DFT results

| Formula | Symmetry | Case | Functional | Clamped-ion permittivity ε$_∞$ used for AMSET transport calculations |
|---|---|---|---|---|
| Bi$_2$OS$_2$ | P4/nmm | temperature: 900, bands: hse06, carriers: holes, doping: 19 | perturbation theory (r2SCAN) | 13.5 |
| La(CN2)F | Cmcm | - | perturbation theory (r2SCAN) | 4.0 |
| BiGa$_2$S$_4$ | P4/nnc | - | perturbation theory (r2SCAN) | 6.6 |
| zincblende GaAs | - | - | perturbation theory (r2SCAN) | 11.5 |
| Ag$_3$CuIn$_4$Te$_8$ | P$\bar{4}$ | - | perturbation theory (r2SCAN) | 10.4 |
| NaZn(SO$_4$)F | C2/c | - | perturbation theory (r2SCAN) | 2.5 |
| PbSnS$_2$ | Pmc2$_1$ | - | perturbation theory (r2SCAN) | 11.9 |
| ordered In$_{0.75}$Al$_{0.25}$P | I$\bar{4}$2m | temperature: 900, bands: hse06, carriers: holes, doping: 19 | perturbation theory (r2SCAN) | 8.9 |
| kochkarite (PbBi4Te7) | P-3m1 | - | perturbation theory (r2SCAN) | 24.2 |
| BaSe2S | P21 | temperature: 600, bands: hse06, carriers: electrons, doping: 19 | perturbation theory (r2SCAN) | 6.8 |
| Ge2SiSe6 | C2/c | - | perturbation theory (r2SCAN) | 7.0 |
| chalcopyrite ZnSiAs$_2$ | I$\bar{4}$2d | temperature: 600, bands: hse06, carriers: holes, doping: 19 | perturbation theory (r2SCAN) | 11.0 |
| Sc$_2$O$_3$ | R$\bar{3}$c | - | perturbation theory (r2SCAN) | 4.4 |
| Ca$_4$PBr$_5$ | C2/m | temperature: 300, bands: hse06, carriers: electrons, doping: 19 | perturbation theory (r2SCAN) | 3.6 |
| Pb$_2$Sb$_2$Te$_4$S | P$\bar{3}$m1 | - | perturbation theory (r2SCAN) | 25.7 |
| K$_3$AsSe$_3$ | P2$_1$3 | - | perturbation theory (r2SCAN) | 3.9 |